Calculated properties

TiTe2 (space group R-3m) was studied in r²SCAN+rVV10, where its dip position in the reflection spectrum equals 630 nm and its dip reflectance equals 26 %. TiSbS4 (space group C2/m) was studied in r²SCAN+rVV10, where its dip position in the reflection spectrum equals 540 nm and its dip reflectance equals 26 %.